DFT results

Ni2GaAl (P4/mmm) was studied in DFT-r2SCAN, where its (ρλ)_max (worst transport axis) equals 7.84 ×10⁻¹⁶ Ω m².
the strontium zinc rhodium oxide Sr3ZnRhO6 (R-3c) was studied in DFT-r2SCAN, where its formation energy per atom equals -2.27 eV atom⁻¹.
NaBa2Fe2N3 (C2/c) was studied in DFT-r2SCAN, where its Bader partial charge averaged over Na sites equals 0.77 e, its Bader partial charge averaged over Ba sites equals 1.32 e, its Bader partial charge averaged over Fe sites equals 0.69 e and its Bader partial charge averaged over N sites equals -1.59 e.
Within DFT-r2SCAN, the V-Mn-Ir compound V3MnIr4 (Cmmm) is found to have a bulk modulus of 255 GPa.